Calculated properties

Compound & System & Method & Remark & Result \\
\hline
bare (010) surface of NiSi (space group Pnma, b < a and b < c) & O atom (bonded to H and C, and to Si of the surface; donating an H bond to O) of intact adsorbed acetylacetone (enol), adsorption density 0.89 nm⁻² & RPBE ΔSCF on r²SCAN+rVV10 geometries & not checked against measurements; the thin slab distorts; the surface is metastable, as it has a lower form & core-level O 1s binding-energy shift (relative to O bonded to H and C in gaseous Hacac, after adding the adsorbate-free surface's work function) -0.75 eV \\
adsorbate-free Co (0001) facet & O atom (bonded to C, and to Co of the surface; one of 3 alike) of intact adsorbed Mo(CO)6, adsorption density 1.19 nm⁻² & RPBE ΔSCF on r²SCAN+rVV10 geometries & not checked against measurements; at best metastable, as a reacted form is lower & shift in oxygen 1s binding energy, referred to the vacuum level by adding the adsorbate-free surface's work function, from that of oxygen bonded to carbon in molybdenum hexacarbonyl vapor -3.99 eV \\
amorphous InGaZnO4 & O atom (neighbours Ga at 1.84 Å (which has 4 O), Ga at 1.88 Å (4 O), In at 2.29 Å (6 O), Zn at 2.39 Å (5 O); 3.27 Å from the defect) at interstitial H (charge -1; as H on metal; nearest metals Ga at 1.5 Å, Zn at 2.3 Å, Ga at 2.5 Å, Ga at 2.9 Å and Zn at 3.0 Å) & HSE06 ΔSCF on r²SCAN geometries & not checked against measurements; a learned potential made the glass; the structure isn't a minimum in HSE06; usually not the lowest form at this charge; without the cell's charged background, about 0.2 eV higher per unit of positive charge & O 1s core-level binding energy shift relative to the O average in the defect-free film 0.23 eV \\
bare monoclinic HfO2(-111) & O atom (bonded to 2 H, and to Hf of the surface; donating an H bond to O) of intact adsorbed H2O, coverage 0.76 per nm² & PBEsol ΔSCF on r²SCAN+rVV10 geometries & not checked against measurements; at best metastable, as a reacted form is lower & O 1s core-level shift with respect to O bound to 2 H atoms in gaseous H2O -1.73 eV \\
low-cristobalite SiO2 (101) facet carrying trimethylsilyloxy groups at 2.4/nm² and OH at 2.4/nm² & O atom (in C5H8O2; bonded to C, and to Si of the surface; accepting an H bond from O) of reacted acetylacetone (enol) (turned into C6H11O2 (with CH3 from the slab, on Si)), adsorption density 0.61 nm⁻² & r²SCAN ΔSCF on r²SCAN+rVV10 geometries & not checked against measurements; one of several forms of this termination; other products may be lower & O 1s binding energy minus that of O bonded to C in gaseous acetylacetone -0.61 eV; initial-state part of the O 1s shift (relative to O bonded to C in gaseous Hacac) 0.08 eV; final-state (screening) part of the O 1s shift (relative to O bonded to C in gaseous Hacac) -0.69 eV \\
clean (100) surface of TiN & O atom (bonded to H and O, and to Ti of the surface) of intact adsorbed H2O2, adsorption density 0.86 nm⁻² & RPBE ΔSCF on r²SCAN+rVV10 geometries & not checked against measurements; at best metastable, as a reacted form is lower & O 1s core-level shift (CLS) referenced to gas-phase H2O2 (O bonded to H and O) after addition of the adsorbate-free substrate's work function -4.82 eV \\
amorphous In-Ga-Zn oxide (In:Ga:Zn = 2:1:3) & O atom (of a hydroxyl; neighbours Ga at 1.90 Å (which has 4 O), In at 2.61 Å (6 O); H at 0.984 Å; 0.98 Å from the defect) at interstitial H (charge +1; as a hydroxyl; nearest metals Ga at 2.4 Å, In at 2.6 Å, In at 2.7 Å, In at 2.8 Å and In at 3.1 Å) & HSE06 ΔSCF on r²SCAN geometries & a learned potential made the glass; without the cell's charged background, about 0.2 eV higher per unit of positive charge & O 1s core-level binding energy shift relative to the O average in the defect-free film 1.45 eV \\
amorphous Ga-Zn-O with Ga:Zn = 1:1 & O atom (neighbours Ga at 1.81 Å (which has 4 O), Zn at 1.86 Å (3 O), Zn at 1.96 Å (4 O); 2.75 Å from the defect) at an O vacancy holding one H (charge +1; as H on metal; the missing O was bonded to 2 Ga and 2 Zn; nearest metals Ga at 1.8 Å, Zn at 2.0 Å, Ga at 2.5 Å, Zn at 2.7 Å and Zn at 2.9 Å) & LAK ΔSCF on r²SCAN geometries & not checked against measurements; a learned potential made the glass; without the cell's charged background, about 0.2 eV higher per unit of positive charge & O 1s core-level binding energy shift relative to the O average in the defect-free film 0.21 eV \\
Ga2O3 in the amorphous state & O atom (of a hydroxyl; neighbours Ga at 1.89 Å (which has 5 O), Ga at 1.96 Å (5 O); H at 0.980 Å; 0.98 Å from the defect) at interstitial H (charge -1; as a hydroxyl; nearest metals Ga at 2.4 Å, Ga at 2.4 Å, Ga at 2.5 Å, Ga at 2.8 Å and Ga at 3.2 Å) & HSE06 ΔSCF on r²SCAN geometries & a learned potential made the glass; metals trap two of the electrons, and in HSE06 such forms are almost never as stable as charge +1; includes a lasting rearrangement of the glass; without the cell's charged background, about 0.2 eV higher per unit of positive charge & O 1s core-level binding energy shift relative to the O average in the defect-free film 0.84 eV \\
Si2N2O on Si(001) & O atom (bonded to 2 Si at 1.59 to 1.62 Å with an angle of 132°; 4.7 Å into the amorphous Si2N2O from the interface) in a stack & r²SCAN ΔSCF on HSE06 geometries & atoms' shifts narrowly missed their lab check; one small model of the interface & O 1s core-electron binding energy shift (ΔCEBE), with the a-Si2N2O interior average set to zero -0.01 eV \\
In-Ga-Zn oxide (amorphous, 1:3:2 metal atomic ratio) & O atom (neighbours Ga at 1.91 Å (which has 5 O), Zn at 1.94 Å (4 O), Zn at 2.07 Å (4 O), Zn at 2.22 Å (4 O); 3.93 Å from the defect) at an O vacancy (charge 0; the missing O was bonded to 3 In and 1 Ga; nearest metals Ga at 1.7 Å, In at 2.2 Å, In at 2.5 Å, In at 2.6 Å and Zn at 3.1 Å) & r²SCAN ΔSCF & not checked against measurements; a learned potential made the glass & O 1s core-level binding energy shift relative to the O average in the defect-free film 0.21 eV \\
amorphous Ga-Zn oxide (Ga:Zn = 1:2) & O atom (neighbours Ga at 1.87 Å (which has 4 O), Zn at 1.93 Å (4 O), Zn at 2.00 Å (5 O), Zn at 2.01 Å (4 O)), defect-free, quenched sample 2 & r²SCAN ΔSCF & not checked against measurements; a learned potential made the glass & O 1s core-level binding energy shift relative to the O average in the defect-free film -0.01 eV \\
amorphous HfO2 film on amorphous In3GaZn2O8 & O atom (bonded to 1 Ga at 1.90 Å, 1 In at 2.13 Å and 1 Hf at 2.17 Å; 3.6 Å from the defect's centre; 1.9 Å into the amorphous In3GaZn2O8 from the interface) at N on O's site with added H (charge +2; 1.6 Å into the amorphous In3GaZn2O8 from the interface) in a stack & r²SCAN ΔSCF on HSE06 geometries & atoms' shifts narrowly missed their lab check; one small model of the interface; includes a wider rearrangement of the stack; a lower structure may be missing & O 1s binding energy shift relative to the average inside the defect-free amorphous In3GaZn2O8 -0.16 eV \\
amorphous HfO2 film on amorphous In2O3 & O atom (bonded to 2 In at 2.19 to 2.22 Å and 2 Hf at 2.28 to 2.35 Å; 0.3 Å into the amorphous In2O3 from the interface) in a stack & r²SCAN ΔSCF on HSE06 geometries & atoms' shifts narrowly missed their lab check; one small model of the interface & O 1s core-electron binding energy shift (ΔCEBE), with the a-In2O3 interior average set to zero 0.32 eV \\
hydroxyl-terminated α-Al2O3(0001) at a bridging OH coverage of 15.3 nm⁻² & O atom (in C2F3O2; bonded to C, and to Al of the surface) of the adsorbed product of the step OH* + CF3COOH → O2CCF3* + H2O, adsorption density 0.73 nm⁻² & r²SCAN ΔSCF on r²SCAN+rVV10 geometries & not checked against measurements; the product may have lower forms & ΔBE(O 1s) vs. O bonded to C in CF3COOH(g) -2.68 eV; initial-state contribution to the O 1s core-level shift relative to O bonded to C in gas-phase CF3COOH -1.11 eV; final-state relaxation contribution to the O 1s chemical shift from oxygen bonded to carbon in the free CF3COOH molecule -1.57 eV \\
amorphous Al2O3 on amorphous InGaZn4O7 & O atom (bonded to 1 H at 0.97 Å and 2 Al at 1.87 to 1.88 Å; bonded to the added H; 2.7 Å into the amorphous Al2O3 from the interface) at an O vacancy with added 2 H (charge +4; 1.6 Å into the amorphous Al2O3 from the interface) in a stack & r²SCAN ΔSCF on HSE06 geometries & atoms' shifts narrowly missed their lab check; one small model of the interface; includes a wider rearrangement of the stack; atoms move off their sites; the passivant doesn't stay bonded at the defect & XPS binding-energy shift of O 1s from the same atom's defect-free value 2.91 eV \\